DFT results

| crystal | symmetry | theory | result |
|---|---|---|---|
| (02-21)-oriented IrNi$_3$Ho$_2$ surface | No. 166 | RPA, on RPBE's structures | RPA adsorption energy of CO -2.01 eV |
| C$_8$O$_4$Se$_2$ | No. 58 | r2SCAN+rVV10 | elastic shear modulus 10 GPa; Young's modulus 24 GPa |